DFT results

With DD-r2SCAN, we obtain for Ga on In's site next to a vacancy of In in bixbyite In2O3 (Ia-3) (on the In site with 6 O neighbours at a mean 2.18 Å and the In site with 6 O neighbours at a mean 2.19 Å, net spin 1 μB at charge -2 and 0 μB at charge -3, in a metastable form at charge -2) (remark: one charge is never the lowest (negative U); the host also self-traps holes; such values missed their lab check) a vertical emission energy if radiative (hole capture at charge -3) of 1.17 eV. Calculations on Li-site Sr in ferroelectric lithium metatantalate (No. 161) with r2SCAN with HSE06 band edges (remark: a further charge may be stable; this method missed its lab check) yield a highest stable charge of 1 e and a lowest stable charge of 0.00 e. With ωB97X-D3(BJ), we obtain for gaseous SiBrI3 a dipole moment of 0.36 D. With transition-state theory on r2SCAN+rVV10, we obtain for a single Ta adatom at a close-packed step on the Cu(100) surface (remark: this method missed its lab check on barriers; the adatom is metastable, as it's lower once it enters or rearranges the surface; functionals disagree on its spin; the prefactor is assumed, and may be tenfold off) a rate per path of descending the step by exchange (25 °C) of 1e+08 s⁻¹, a rate per path of descending the step by exchange (100 °C) of 7.5e+08 s⁻¹, a rate per path of descending the step by exchange (250 °C) of 7.4e+09 s⁻¹ and a rate per path of descending the step by exchange (400 °C) of 2.6e+10 s⁻¹. Calculations on the reaction Al-O + HCl → Al-Cl + H-O of one molecule with one Al-O bond in LaAlO3 glass (after reaction, 1.79 Å bond chosen as representative, attacked AlO_4 site, leaving O bound to 2 Al and 1 La at 93° and 126° to the reacting bond) with r2SCAN+rVV10 (remark: a learned potential made the glass; other bonds change too; the molecule falls apart with no barrier; the attacked bond doesn't fully break) yield a distance from the attacked Al to the leaving O of 1.95 Å, a distance from the attacked Al to the molecule's Cl of 2.64 Å, a distance from the molecule's Cl to the transferred H of 2.68 Å and a distance from the leaving O to the transferred H of 1.00 Å. With hybrid DFT (HSE06), we obtain for a Mg–N defect pair (Mg_Al–N_O) in α-aluminium oxide (No. 167) (ground-state configuration in each charge state) (remark: the supercell may bias an open shell's anisotropy; not checked against measurements) a slope of the formation energy with tensile biaxial strain in the (001) plane (charge -1, Fermi level at the valence band top) of -276 meV/%, a slope of the formation energy with tensile strain under uniaxial stress along [100] (charge -1, Fermi level at the valence band top, minimum over orientations) of -107 meV/% and a slope of the formation energy with tensile strain under uniaxial stress along [100] (charge -1, Fermi level at the valence band top, maximum over orientations) of -87 meV/%. With hybrid DFT (HSE06), we obtain for interstitial Si near the interface of Si4O5N2 on Si(001) (1.6 Å into the Si from interface 1, bonded to 1 N + 1 O + 1 Si at charge +2, bonded to 2 Si at charge -1) (remark: one site in one model; one charge is only metastable; the defect moves or rebonds away from this site; its depth differs with its charge; this method missed its lab check; includes rebonding) a mass-weighted displacement ΔQ between the charge states (+2/0) of 21.7 amu^½ Å. With DFT (r2SCAN), we obtain for a Zn atom (bonded to 4 O at 1.93 to 2.01 Å) in a-Ga-Zn-O (cation ratio Ga:Zn = 1:2) (quenched structure 6, no defects) (remark: such values missed their lab check; a learned potential made the glass) a quadrupole coupling C_Q of ⁶⁷Zn of 7.3 MHz and a field-gradient asymmetry η of 0.77.